Calculated properties

* HfO$_2$($\bar{1}$11) (monoclinic, hydroxylated, 2.3 terminal OH nm⁻² + 2.3 bridging OH nm⁻²), surface Hf atom (bonded to 6 O, and to O of the adsorbate; 1.6 Å below the adsorbate-free surface's top heavy atom; one of 2 alike) beside the adsorbed product of the step O-Ti(OiPr)3* + H2O → O-Ti(OH)(OiPr)2* + iPrOH (earlier: Ti(OiPr)4 binds at O-H and loses OiPr as iPrOH), coverage 0.76 per nm²: r2SCAN on r2SCAN+rVV10 geometries (remark: the product may have lower forms) ground-state QTAIM charge of Hf 2.68 e, Bader atomic charge q(Hf) in the core-hole final state, hole charge counted 2.84 e, highest minus lowest initial-state Hf 4f7/2 core-level shift (CLS) among like atoms 0.06 eV